First-principles data

formula	symmetry	system	functional	remark	result
Bi1.875As0.125S3	Pnma	random alloy	r2SCAN+rVV10	-	average volume per atom 25.0 Å³/atom
PSSe3Y	#2	yttrium self-interstitial (Y_i)	r2SCAN+rVV10 with HSE06 band edges	further charges may be stable	ZPL position for electron capture by a center of charge +3 1.49 eV; Franck-Condon shift d_FC for capture of an electron by a center of charge +3 0.28 eV; mean phonon energy of the q → q − 1 electron-capture transition with q = +3 18 meV; Huang–Rhys factor (lower bound) for electron capture in the +3 charge state 15.3; classical activation energy for non-radiative electron capture by a centre of charge +3 1.28 eV; peak emission energy E_em for electron capture at charge +3 (if radiative) 1.20 eV
Ga2GeTe	I-42d	F on Te's site, in the growth that favours it most	r2SCAN+rVV10 with HSE06 band edges	-	midgap formation energy 2.01 eV
cubic CTa	-	single silicon impurity atom	DFT-r2SCAN	it replaces Ta; with a chemical potential of -1.38 eV for the replaced atom	solution enthalpy referenced to the pure solute element 1.97 eV
Ag2GeS4Sn	#31	vacant germanium site (VGe)	r2SCAN with HSE06 band edges	-	number of unpaired electrons in the +2 charge state 0.00; number of unpaired electrons in the +1 charge state 1; number of unpaired electrons in the 0 charge state 0.00; number of unpaired electrons in the -2 charge state 0.00; number of unpaired electrons in the -4 charge state 0.00
C16H12N2O8	#2	vacant hydrogen site (VH), lattice site 2i, frac. coords [0.24, 0.62, 0.99]	r2SCAN+rVV10 with HSE06 band edges	-	E_ZPL (hole capture, initial charge 0) 2.10 eV; reorganisation energy λ for hole capture by a centre of charge 0 1.48 eV; ⟨ħω⟩ (h⁺ capture, initial q = 0) 87 meV; classical energy barrier for hole capture by multiphonon emission at charge 0 0.07 eV
AlGePSr2	#11	silicon on the aluminum site (SiAl), growth conditions giving the lowest defect formation energy	r2SCAN+rVV10 with HSE06 band edges	-	ΔE_f(q = +1) with the Fermi energy at the VBM 0.18 eV; ΔE_f(q = 0) with the Fermi energy at the VBM 0.67 eV
β-TaON	P21/c	(11-1) surface, ending in O over N	DFT-r2SCAN	-	calculated surface electronic gap 2.10 eV